Calculated properties

bilayer of BiTeI (Te-Bi-I from the bottom) sliding from AbC AbC to AbC BcA stacking, bottom-up stacking notation, uppercase anions | r2SCAN+rVV10 (remark: not checked against measurements) | magnitude of the electrostatic potential step across a lone BiTeI layer on this lattice 0.380 V | change in the electrostatic potential step (vacuum above minus below) 19.9 mV | switchable 2D polarization (half the magnitude of the change in the vertical dipole per area) 0.088 pC/m | interlayer binding energy (in AbC AbC stacking) 13.80 meV/Å² | sliding barrier (out of AbC AbC stacking) 22.38 meV per unit cell | sliding barrier per area (out of AbC AbC stacking) 1.364 meV/Å²